## orthorhombic Rh6Zn5Ge in #65
DFT-r2SCAN results
bulk modulus B: 201 GPa

## orthorhombic LiNbO3 (lithium niobate) in #62
DFT-r2SCAN results
b-axis electron effective mass: 0.53 mₑ
electron effective mass along a: 0.74 mₑ
electron effective mass along the c axis: 0.82 mₑ